First-principles data

Within TM, a substitutional Zr impurity at the Ti site (ZrTi) in AlCoTi (I4mm, no. 107) (site fraction 1/9) is found to have an average DOS within approximately ±0.4 eV of the Fermi level of 0.942 states/eV per atom.
C6Hf5Nb4 (P1, no. 1) was studied in SCAN+rVV10, where its average DOS within approximately ±0.4 eV of the Fermi level equals 0.347 states/eV per atom.
Cr3Ge (Pm-3n) was studied in DFT-LDA, where its average DOS within approximately ±0.4 eV of the Fermi level equals 0.731 states/eV per atom.
AlMoNbTi (P4mm, no. 99) was studied in GGA-PBEsol, where its average DOS within approximately ±0.4 eV of the Fermi level equals 0.570 states/eV per atom.
Within GGA-PBEsol, O substituting for P in Ni3P (P1) (1 in 8) is found to have an average DOS within approximately ±0.4 eV of the Fermi level of 0.744 states/eV per atom.
Within MS-PBEl, a substitutional Bi impurity at the Si site (Bi_{Si}) (site 1 of 3) in Ni2Si3V (P-4m2, no. 115) (with 16.7% bismuth) is found to have an average DOS within approximately ±0.4 eV of the Fermi level of 0.491 states/eV per atom, a spin polarisation in the vicinity of the Fermi level of 30.17 %, a net spin magnetisation per cell of 2.772 μB and a largest on-site spin moment of 1.334 μB.
MnPt3Si4Sr2 (P-4m2, no. 115) was studied in r2SCAN meta-GGA, where its average DOS within approximately ±0.4 eV of the Fermi level equals 0.426 states/eV per atom, its spin polarisation in the vicinity of the Fermi level equals 0.39 % and its largest on-site spin moment equals 3.524 μB.
A neutral In vacancy defect (VIn) (next to 3 Ag, 5 Au and 4 In) in Ag4Au5In3 (Cm, no. 8) (supercell of 36 atoms) was studied in r2SCAN meta-GGA, where its average DOS within approximately ±0.4 eV of the Fermi level equals 0.268 states/eV per atom.
A substitutional Al impurity at the Si site (AlSi) (10-fold site) in Si3Y5 (Fmmm, no. 69) (site fraction 1/12) was studied in GGA-PBEsol, where its average DOS within approximately ±0.4 eV of the Fermi level equals 1.080 states/eV per atom.
Within r2SCAN meta-GGA, CaLa5 (P4/mmm, no. 123) is found to have an average DOS within approximately ±0.4 eV of the Fermi level of 1.470 states/eV per atom.
Within rev-vdW-DF2, Fe3Co5Pd2 (P3m1) is found to have an average DOS within approximately ±0.4 eV of the Fermi level of 1.309 states/eV per atom, a spin polarisation in the vicinity of the Fermi level of -41.75 % and a largest on-site spin moment of 2.594 μB.
Within GGA-PBEsol, a neutral C vacancy in Zr2C (P-3m1) (27-atom cell) is found to have an average DOS within approximately ±0.4 eV of the Fermi level of 0.886 states/eV per atom.
Within HSEsol, Zr substituting for Ti (site 2 of 2) in Ti8GaC4 (I4/m) (12.5% Zr) is found to have an average DOS within approximately ±0.4 eV of the Fermi level of 0.399 states/eV per atom.
A neutral Cd vacancy defect (VCd) (site 3 of 3) in Cd5Rh2 (Pbam, no. 55) (supercell of 28 atoms) was studied in r²SCAN+SOC, where its average DOS within approximately ±0.4 eV of the Fermi level equals 0.342 states/eV per atom.
Within MS-PBEl, As substituting for Sn in AuAgSn4 (C2/m) (1 in 16) is found to have an average DOS within approximately ±0.4 eV of the Fermi level of 0.410 states/eV per atom.
Bi substituting for Mo (site 2 of 2) in TaMo3Se8 (Imm2) (1 in 6) was studied in rVV10, where its average DOS within approximately ±0.4 eV of the Fermi level equals 0.552 states/eV per atom.
Bi2La2O2TiZn (P-4m2, no. 115) was studied in GGA-PBEsol, where its average DOS within approximately ±0.4 eV of the Fermi level equals 0.602 states/eV per atom.
CaPRu2Si (Fmm2, no. 42) was studied in mBEEF, where its average DOS within approximately ±0.4 eV of the Fermi level equals 0.423 states/eV per atom.
Within GGA-PBEsol, a substitutional K impurity at the Sr site (KSr) in As2LaPd2Sr (P-3m1, no. 164) (site fraction 1/4) (remark: doubtful) is found to have an average DOS within approximately ±0.4 eV of the Fermi level of 0.393 states/eV per atom.
In substituting for Zn (14-fold site) in Ir4Zn3Si (I4/mmm) (1 in 12) was studied in HSE12, where its average DOS within approximately ±0.4 eV of the Fermi level equals 0.177 states/eV per atom.
Within vdW-DF-cx, O6Pb2RuSr (P21/c, no. 14) is found to have an average DOS within approximately ±0.4 eV of the Fermi level of 0.398 states/eV per atom, a spin polarisation in the vicinity of the Fermi level of 9.21 % and a largest on-site spin moment of 1.038 μB.
Co4PdNi (P-6m2) was studied in r2SCAN meta-GGA, where its average DOS within approximately ±0.4 eV of the Fermi level equals 0.688 states/eV per atom, its spin polarisation in the vicinity of the Fermi level equals -58.02 % and its largest on-site spin moment equals 1.991 μB.
Ca2In7Rh2Sn (Cm, no. 8) (two widely spaced dopants) was studied in r2SCAN meta-GGA, where its average DOS within approximately ±0.4 eV of the Fermi level equals 0.247 states/eV per atom.
A substitutional La impurity at the Sr site (LaSr) in Pt2SrZn3 (P6/mmm, no. 191) (site fraction 1/6) was studied in optB86b-vdW, where its average DOS within approximately ±0.4 eV of the Fermi level equals 0.389 states/eV per atom.